DFT results

r2SCAN+rVV10 predicts that the reaction Si-H + H2 → Si-H + H2 of one molecule with one Si-H bond in hydrogenated a-SiCN containing 21 atom % H (Si$_{46}$N$_{32}$C$_{26}$H$_{28}$ supercell) (at one 1.46 Å bond picked for a low product, with the attacked Si bonded to 1 H, 2 N and 1 C, and the leaving H to 1 Si, in the product) (remark: the glass is a bond-switching model) has a Bader charge on the attacked Si atom of 2.92 e and a Bader charge q of the attacking H from the incoming molecule of -0.67 e.

r2SCAN+rVV10 gives the reaction Si-O + HCl → Si-Cl + H-O of one molecule with one Si-O bond in densified SiO$_2$ glass (at one 1.62 Å bond picked as typical, with the attacked Si bonded to 4 O, and the leaving O to 2 Si at an angle of 139° to the bond, with the molecule beside it, before it reacts) (remark: the glass is a bond-switching model) a Bader charge on the attacked Si atom of 3.27 e, a q$_{Bader}$(leaving O) of -1.64 e, an AIM charge on the chlorine atom from the reactant molecule of -0.35 e and a transferred-H Bader charge of 0.36 e.